Computed values

perovskite LaAlO3, (111) film at -2% biaxial strain, space group C2/m
functional: r2SCAN+rVV10
remark: not checked against measurements; its symmetry isn't settled
oxygen character of the valence-band-edge states: 0.95
La weight at the conduction band minimum (CBM): 0.88
O weight at the conduction band minimum (CBM): 0.12

Sr2TiO4 in the Ruddlesden-Popper structure with 2 substitutional Pb on the Sr sublattice per 4-formula-unit cell, lowest arrangement found, stress-free, space group P-1
functional: r2SCAN+rVV10
remark: not checked against measurements
oxygen character of the valence-band-edge states: 0.69
lead character of the valence-band-edge states: 0.28
Ti weight at the conduction band minimum (CBM): 0.92
O weight at the conduction band minimum (CBM): 0.06

Sr2TiO4 in the Ruddlesden-Popper structure with 2 substitutional Sn on the Ti sublattice per 4-formula-unit cell, lowest arrangement found, stress-free, space group Cmmm
functional: r2SCAN+rVV10
remark: not checked against measurements; its symmetry isn't settled
oxygen character of the valence-band-edge states: 0.98
Ti weight at the conduction band minimum (CBM): 0.86
O weight at the conduction band minimum (CBM): 0.08

Ruddlesden-Popper phase Ba3Hf2O7, stress-free, space group I4/mmm
functional: r2SCAN+rVV10
remark: not checked against measurements
oxygen character of the valence-band-edge states: 0.99
Hf weight at the conduction band minimum (CBM): 0.64
Ba weight at the conduction band minimum (CBM): 0.29
O weight at the conduction band minimum (CBM): 0.06

Si-doped anatase TiO2 (3 Si replacing Ti per 8 f.u.), one quasi-random cell, stress-free, space group P2
functional: r2SCAN+rVV10
remark: not checked against measurements
oxygen character of the valence-band-edge states: 0.98
Ti weight at the conduction band minimum (CBM): 0.98

perovskite SrTiO3, (111) film clamped to the lattice of SrMoO3, space group Cc
functional: r2SCAN+rVV10
remark: not checked against measurements; functionals give different space groups
oxygen character of the valence-band-edge states: 0.98
Ti weight at the conduction band minimum (CBM): 0.90
O weight at the conduction band minimum (CBM): 0.06

rutile-structured TiO2 with Gd-for-Ti and F-for-O substitutions (1 and 1, respectively, per 8-f.u. supercell), lowest arrangement found, stress-free, space group P1
functional: r2SCAN+rVV10
remark: not checked against measurements; 4f levels left out
oxygen character of the valence-band-edge states: 0.97
Ti weight at the conduction band minimum (CBM): 0.95

perovskite (SrTiO3)_8 containing 4 substitutional Ba at Sr positions, one quasi-random cell, (001) film clamped to the lattice of SrVO3, space group P42mc
functional: r2SCAN+rVV10
remark: not checked against measurements; for one orientation of the dopants
oxygen character of the valence-band-edge states: 0.99
Ti weight at the conduction band minimum (CBM): 0.96

(La, N) co-substituted perovskite SrTiO3 (1 La on Sr sites and 1 N on O sites per 8 formula units), lowest arrangement found, stress-free, space group P1
functional: r2SCAN+rVV10
remark: not checked against measurements
oxygen character of the valence-band-edge states: 0.55
nitrogen character of the valence-band-edge states: 0.34
titanium character of the valence-band-edge states: 0.07
Ti weight at the conduction band minimum (CBM): 0.93

oxygen-deficient La-doped rutile TiO2 (2 Ti-site La and 1 O vacancy in 8 f.u.), lowest arrangement found, (001) film at -2% biaxial strain, space group P1
functional: r2SCAN+rVV10
remark: not checked against measurements; the rutile cell is partly reconstructed
oxygen character of the valence-band-edge states: 0.96
Ti weight at the conduction band minimum (CBM): 0.89
O weight at the conduction band minimum (CBM): 0.10

Si-doped rutile TiO2 (1 Si replacing Ti in 8 formula units), (110) film at +2% biaxial strain, space group C2
functional: r2SCAN+rVV10
remark: not checked against measurements; for one orientation of the dopants
oxygen character of the valence-band-edge states: 0.98
Ti weight at the conduction band minimum (CBM): 0.93
O weight at the conduction band minimum (CBM): 0.06

anatase TiO2 co-doped with 1 Al on Ti and 1 F on O sites per 8 formula units, lowest arrangement found, stress-free, space group Cm
functional: r2SCAN+rVV10
remark: not checked against measurements
oxygen character of the valence-band-edge states: 0.98
Ti weight at the conduction band minimum (CBM): 0.98

anatase TiO2 co-doped with 2 Al and 1 Mo on Ti sites per 8 formula units, lowest arrangement found, stress-free, space group Cm
functional: r2SCAN+rVV10
remark: not checked against measurements
oxygen character of the valence-band-edge states: 0.96
Mo weight at the conduction band minimum (CBM): 0.47
Ti weight at the conduction band minimum (CBM): 0.39
O weight at the conduction band minimum (CBM): 0.14

perovskite (SrTiO3)_8 containing 4 substitutional Ca at Sr positions, one quasi-random cell, (001) film clamped to the lattice of SrRuO3, space group Pm
functional: r2SCAN+rVV10
remark: not checked against measurements; for one orientation of the dopants
oxygen character of the valence-band-edge states: 0.98
Ti weight at the conduction band minimum (CBM): 0.92

anatase TiO2 co-doped with 1 In on Ti and 1 F on O sites per 8 formula units, lowest arrangement found, stress-free, space group Cmm2
functional: r2SCAN+rVV10
remark: not checked against measurements
oxygen character of the valence-band-edge states: 0.96
Ti weight at the conduction band minimum (CBM): 0.98

perovskite SrSnO3, (110) film at 0% biaxial strain, space group Pnma
functional: r2SCAN+rVV10
remark: not checked against measurements; functionals give different space groups
oxygen character of the valence-band-edge states: 0.95
O weight at the conduction band minimum (CBM): 0.49
Sn weight at the conduction band minimum (CBM): 0.46